NbTi3Si2Ge2 (space group Pm, no. 6), -1.5% isotropic strain within the (001) plane by DFT (PBE) -> DOS(E_F) 0.624 states/eV per atom, energy relative to the unstrained structure 3.665 meV per atom, mean in-plane stress σ_∥ (positive = tensile) -2.491 GPa